Task: estimate the HSE12 result for a (010) film of BeHg4Te5 (about 9 Å thick (on the ordered crystal's own axes)).
Answer: theoretical band gap 1.82 eV

Task: estimate the HSE06 hybrid DFT result for the (1 1 0) face of MgCu₂In (Fm3̄m, #225) (11.1 Å film).
Answer: theoretical band gap 0.00 eV